Simulation summary

At the DD-PBE0 level, the F_O defect in amorphous InGaZnO$_4$ (O site with Ga, Zn and In neighbors at 1.86, 1.97 and 2.21 Å in the pristine host, Fermi level at the CBM, relative to ½F$_2$ and ½O$_2$) (remark: a learned potential made the glass; not checked against measurements; one site in one model) shows an E$_f$ (q = +1) of -0.27 eV. At the B3LYP-D4/C-PCM with 12 explicit outer waters level, the uncharged aqueous species [Co(CH$_2$N$_5$)$_2$(H$_2$O)$_4$] (octahedral, quartet, ligand bound by 2 ring N; ligand, in any protonation state: 5-aminotetrazolate) shows an average distance between Co and the coordinating ring N of the ligand of 2.119 Å, an average Co–OH₂ bond length of 2.178 Å, a hydrogen-bond number N$_{HB}$ (donor: solute, acceptor: outer waters) of 7 and a number of hydrogen bonds accepted from outer-sphere water molecules of 8. According to B2GP-PLYP-D3(BJ)//ωB97X-D3(BJ), the gas-phase dissociative electron attachment e⁻ + Si(GeH3)(OMe)3 → Si(GeH3)(OMe)2 + OCH3⁻ (remark: not checked against measurements) has a thermochemical threshold at 0 K of 3.55 eV. At the optB88-vdW//r2SCAN+rVV10 level, the reaction OH* + BuPO3H2 → O2P(OH)Bu* + H2O (BuPO3H2 = butylphosphonic acid) on amorphous HfO2 with 6.7 OH per nm² (1.19 nm² cell) (remark: r2SCAN+rVV10 missed its lab check on barriers; a higher saddle may lie on the way; a lower path may exist; one patch of a glass that a learned potential made) shows an activation barrier from the adsorbed state of 0.13 eV, a TS energy relative to separated reactants of -2.03 eV and a maximum barrier from a local minimum on the reaction path of 0.23 eV. According to B2GP-PLYP-D3(BJ)//ωB97X-D3(BJ), the gas-phase ion-pair formation e⁻ + RuCpMe(CO) → RuCpMe⁻ + CO⁺ + e⁻ (remark: not checked against measurements; a ground state's spin is unsure; spin-contaminated) has a thermochemical threshold at 0 K of 15.84 eV. According to PBEsol, the polar Pca2₁ phase of Hf$_{0.5}$Zr$_{0.5}$O$_2$ with 6.25 cat.% La and compensating vacancies on 1.56% of O sites ((111) layer strained biaxially by +2%, random alloy modelled by a single Hf$_{15}$Zr$_{15}$La$_2$O$_{63}$ SQS, no domain walls, long axis as 1 and polarization direction as 3, fluorite taken as the nonpolar reference) (remark: not checked against measurements) has an out-of-plane d$_{33}$,f of a substrate-clamped film of -1.13 pm/V. According to PBEsol (partly with r2SCAN force constants) + T-matrix and Boltzmann transport, a substitutional Ga dopant in diamond (carbon) (defects of charge -1 at 1 × 10²⁰ cm⁻³, no scattering by free electrons or holes) (remark: the same calculation in r2SCAN missed its lab check on dopants that give free carriers) has a phononic thermal conductivity k$_{ph}$ at 200 K of 941 W/(m·K), a phononic thermal conductivity k$_{ph}$ at 400 K of 506 W/(m·K) and a phononic thermal conductivity k$_{ph}$ at 600 K of 433 W/(m·K). At the RPBE//rev-vdW-DF2 level, CHCHCCHCH* → CHCHCCH* + CH* on Mo(110) shows an activation energy from the adsorbed reactant of 0.61 eV. According to rev-vdW-DF2, the elementary step CH$_3$OH* + F* → CH$_3$O* + HF* on Ir(211) (remark: this method missed its lab check; the saddle is mainly another motion than the bond's breaking) has an activation energy relative to the separately adsorbed reactants of 0.23 eV. At the transition-state theory on rev-vdW-DF2//r2SCAN+rVV10 level, the etch step (*Si)2(*SiCl)Si• + CH3F(g) → (*Si)2(*SiCl)SiF + CH3(g) (the dangling bond taking F from CH3F) on Si(100)(2×1) with two Cl atoms per dimer (one on each Si) (1.18 nm² supercell) (remark: r2SCAN+rVV10 missed its lab check on barriers; semilocal DFT tends to lower or remove radicals' barriers) shows a common logarithm of the rate in s⁻¹ per empty site for crossing the barrier from the gas at 1 Torr and 25 °C of -0.2, a common logarithm of the rate in s⁻¹ per empty site for crossing the barrier from the gas at 1 Torr and 250 °C of 1.4, a common logarithm of the rate in s⁻¹ per empty site for crossing the barrier from the gas at 1 Torr and 600 °C of 2.5, a log base 10 of the per-second reaction rate constant of the adsorbed species at 25 °C of 5.8 and a log base 10 of the per-second reaction rate constant of the adsorbed species at 250 °C of 8.5. At the RPBE//r2SCAN+rVV10 level, the reaction O-H* + SiMe(OMe)3 → O-SiMe(OMe)2* + MeOH (first ligand exchange) on alpha-cristobalite SiO$_2$ (101) surface, single silanol coverage 4.9 /nm² (surface cell area 1.63 nm²) (remark: r2SCAN+rVV10 missed its lab check on barriers; a higher saddle may lie on the way) shows an activation energy from the adsorbed state of 1.59 eV, a transition state energy with respect to the isolated reactants of 1.61 eV and an energy barrier of the reverse surface reaction, from adsorbed products of 1.76 eV. According to B3LYP-D4/C-PCM, the transition state in the aqueous cleavage of the Ti-O bond of Ti(OH)3-OTi(OH)3 (a cluster model of TiO2) by water (3 further explicit waters, in pure water, hydrolysis; at this point: Ti-O breaks) has a length of the Ti–O bond to the leaving group of 2.945 Å and a modulus of the imaginary frequency ω$_i$ of 69 1/cm. According to scalar-relativistic r2SCAN, the selenium–gold neutral-atom pair in isolation (lowest state identified, spin-unrestricted SCF) has a ⟨S²⟩ at 1.4 Å of 0.76, a ⟨S²⟩ at 1.5 Å of 0.76, a ⟨S²⟩ at 1.6 Å of 0.76, a ⟨S²⟩ at 1.8 Å of 0.76, a ⟨S²⟩ at 2 Å of 0.76 and a ⟨S²⟩ at 2.2 Å of 0.76. According to HSE06 on r2SCAN geometries, an In atom (bonded to 5 O; 3.96 Å from the defect) at interstitial H (charge +1; as a hydroxyl; nearest metals In at 2.5 Å, In at 2.7 Å, In at 2.7 Å, Zn at 2.8 Å and Zn at 3.0 Å) in amorphous mixed oxide of indium, gallium and zinc in the atomic proportions 5:1:6 (remark: such values missed their lab check, which had only other elements; a learned potential made the glass) has a ¹¹⁵In quadrupolar coupling constant C_Q of 168 MHz. According to PBE0-D3(BJ)//ωB97X-D3(BJ), the electron-impact fragmentation of AsHF$_2$ gas into the cation AsHF⁺ and the atomic anion F⁻ (remark: not checked against measurements) has a thermochemical threshold at 0 K of 10.60 eV. At the LDA level, zinc blende ZnO doped with 16.7% Be on the cation sites (zero stress, one Zn$_{40}$Be$_8$O$_{48}$ special quasirandom structure (SQS)) (remark: the same calculation in HSE06 missed its lab check) shows a calculated bandgap (counting any defect levels) of 1.27 eV. At the r²SCAN level, an O atom (bonded to 1 In and 3 Zn; 3.95 Å from the defect) at interstitial H (charge +1; as a hydroxyl; nearest metals Zn at 2.5 Å, In at 2.6 Å, In at 2.6 Å, Zn at 2.6 Å and Zn at 2.9 Å) in amorphous In-Zn-O with In:Zn = 1:1 (remark: such values missed their lab check; a learned potential made the glass; includes a lasting rearrangement of the glass) shows a ¹⁷O quadrupolar coupling constant C_Q of -1.53 MHz and an asymmetry parameter η of the electric field gradient tensor of 0.67. According to HSE06, Al$_3$Ge$_2$NiY$_3$ (P$\bar{6}$2m, #189) (at the r2SCAN equilibrium geometry) has a ballistic conductance per unit area across the (0001) plane of 0.245 ×10¹⁵ S/m², a ballistic conductance per unit area across the (10$\bar{1}$0) plane of 0.356 ×10¹⁵ S/m², a ballistic conductance per unit area across the (11$\bar{2}$0) plane of 0.358 ×10¹⁵ S/m² and a ballistic conductance per unit area across the (10$\bar{1}$1) plane of 0.310 ×10¹⁵ S/m². According to HSE06 on r2SCAN geometries, the (111) extrinsic stacking fault in gallium(III) arsenide (GaAs) (F$\bar{4}$3m, #216) has an electron potential-energy step across the fault, towards the cation face of 0.004 eV. According to ωB97X-D3(BJ), gaseous NH2Br⁻ (doublet, in loosely held pieces, anion of: bromoamine) has a Hirshfeld charge on N of -0.30 e, a net charge on each H atom from Hirshfeld population analysis of 0.09 e, a Hirshfeld charge on Br of -0.87 e, a Hirshfeld spin population on the N atom of 0.91, an unpaired spin population on each hydrogen from Hirshfeld analysis of 0.05 and a Hirshfeld spin population on the Br atom of 0.00. At the r²SCAN level, an O vacancy in amorphous Ga-Zn oxide (Ga:Zn = 1:5) (mean over O sites bonded to 1 Ga + 2 Zn) (remark: a learned potential made the glass; not checked against measurements) shows a ΔE relative to the O-site average, q = +2 of 0.07 eV. According to r2SCAN+rVV10, a stack of MoSe2, MoSe2 and WSe2 (bottom to top) in AbA BcB CaC stacking (stacking sequence read from the bottom up, capital letters denote anions, lattice-matched by strain) (remark: not checked against measurements) has a 2D electron density gained by layer 2 from layer 1 beneath it of 1.42 ×10¹² cm⁻² and a 2D electron density gained by layer 3 from layer 2 beneath it of 0.46 ×10¹² cm⁻². According to binary-encounter-Bethe (BEB) theory on Hartree-Fock orbitals with an ωB97M-V threshold, gaseous ZrCl4(C2H4) (name: tetrachloro(ethylene)zirconium) (remark: not checked against measurements; Hartree-Fock's electronic state may differ from DFT's) has a σ$_{ion}$ (total, electron impact, 100 eV) of 19.6 Å², a σ$_{ion}$ (total, electron impact, 200 eV) of 15.4 Å², a σ$_{ion}$ (total, electron impact, 500 eV) of 8.93 Å² and a σ$_{ion}$ (total, electron impact, 1000 eV) of 5.39 Å². According to detailed balance with unit sticking on rev-vdW-DF2, adsorbed SiCl$_3$OCH(CH$_3$)$_2$ on Si/Ti-terminated Ti$_5$Si$_3$(0001) (remark: this method missed its lab check on binding energies; the program warned about an electronic state; some starts fell apart, so it may be short-lived) has a common logarithm of the desorption rate coefficient k$_{des}$ in s⁻¹ at 200 °C of -8.8, a common logarithm of the desorption rate coefficient k$_{des}$ in s⁻¹ at 300 °C of -4.2 and a common logarithm of the desorption rate coefficient k$_{des}$ in s⁻¹ at 400 °C of -1.0. According to r2SCAN+rVV10, Gd,Ti-codoped polar orthorhombic (Pca2_1) ZrO$_2$ with Gd on 12.5% and Ti on 6.25% of the cation sites and compensating vacancies on 3.12% of the O sites (unstressed, one Zr$_{26}$Gd$_4$Ti$_2$O$_{62}$ special quasi-random structure, single-domain, long axis labelled 1, positive 3 along the polarization relative to the fluorite parent phase) (remark: not checked against measurements; the polar phase is strongly distorted) has a stiffness matrix element C11 of 340 GPa, a stiffness matrix element C22 of 377 GPa, a stiffness matrix element C33 of 370 GPa, a stiffness matrix element C23 of 127 GPa, a stiffness matrix element C13 of 108 GPa and a stiffness matrix element C12 of 139 GPa. At the r²SCAN level, F at an interstitial site neighboring O at an interstitial site in zinc-blende GeSi (an ordered alloy, charge -1, Cs symmetry, local vibrational mode: the 6th highest of 7 found about its light atoms, in a phonon gap) (remark: its lab check passed, but had no case like this; the defect has a further local mode, which wasn't calculated) shows a harm. freq. of 253 1/cm and a harmonic frequency ω with the defect oxygen atom labeled as ¹⁸O instead of ¹⁶O of 252 1/cm. At the binary-encounter-Bethe (BEB) theory on Hartree-Fock orbitals with an ωB97M-V threshold level, gaseous FeCpH(CO) (name: carbonyl(cyclopentadienyl)hydridoiron) (remark: not checked against measurements; Hartree-Fock's electronic state may differ from DFT's) shows a peak electron-impact total ionization cross section (TICS) of 16.0 Å² and an electron impact energy at maximum σ$_{ion}$ of 84 eV. At the TASK on r2SCAN geometries level, SnO$_2$:Nb (P42/mnm, 4.17% of the Sn sublattice, [Nb] = 1.1×10²¹ cm⁻³) (neutral dopants arranged periodically, fixed undoped r2SCAN cell, without spin-orbit interaction) (remark: not checked against measurements; dopant states pin the Fermi level, so the carrier count is an estimate) shows an electron–dopant coupling strength (RMS matrix element × cell volume, Δk = 0.65 Å⁻¹, 1.50 eV from the CB edge) of 68 eV Å³. According to HSE06 at r2SCAN's lattice, a B atom occupying a Si lattice site neighboring a F atom occupying a C lattice site in 4H-silicon carbide (4H polytype, charge 0, Cs symmetry, local vibrational mode: the 2nd highest of 2, mainly a stretch of Si-F, in a phonon gap) (remark: its lab check passed, but had no case like this) has a harm. freq. of 718 1/cm. According to DD-r2SCAN, N on O's site next to a vacancy of O in cubic Y2O3 (Ia-3) (in its lowest form at each charge) (remark: not checked against measurements) has a lowest principal elastic dipole moment at charge -1 and E$_F$ = E$_v$ (positive sign: defect expands the lattice) of 3.6 eV, a median eigenvalue of P$_{ij}$ for q = -1 and E$_F$ = E$_v$ (positive = lattice expansion) of 4.7 eV and a P$_{max}$(q = -1, E$_F$ = E$_{VBM}$), largest eigenvalue of the elastic dipole tensor (positive = expansion) of 7.2 eV. At the ωB97M-V//ωB97X-D3(BJ) level, the gas-phase dissociation Ni(MeCp)H⁻ → Ni(MeCp) + H⁻ (remark: not checked against measurements; the double hybrid and the other functionals disagree) shows a D(0 K) of 3.27 eV. According to HSE06, V_S in free-standing single-layer SnS, puckered structure (remark: not checked against measurements) has a formation energy of the neutral defect relative to α-S of 2.21 eV, a formation energy of the neutral defect under Sn-rich conditions of 1.40 eV and a formation energy of the neutral defect under S-rich conditions of 2.21 eV.